First-principles data

| crystal | symmetry | case | observed | functional | remark | result |
|---|---|---|---|---|---|---|
| palmierite-type strontium orthovanadate | - | - | optical gap 3.85 eV (rhombohedral, fundamental absorption boundary, optical absorption) | mBEEF | - | calculated largest eigenvalue gap in the neighborhood of the Fermi level 4.073 eV; calculated HOMO-LUMO energy gap ΔEHL 4.073 eV |
| Bi2O2Se | I4/mmm | Si substituting for Se, 1 in 5 | - | vdW-DF2 | doubtful: differences from other cells or methods may come from unequal k-meshes, smearings or other settings | maximum atom-resolved spin moment 0.349 Bohr magnetons |
| AlZn4Pt2Si | P-6m2, No. 187 | (11-20) surface, thickness t = 10.4 Å | - | HSE06 | - | calculated bandgap energy 0.0 eV |
| SbSeCl | P63mc, No. 186 | - | - | HSE06+D3 | - | mean atomic volume 29 A^3/atom |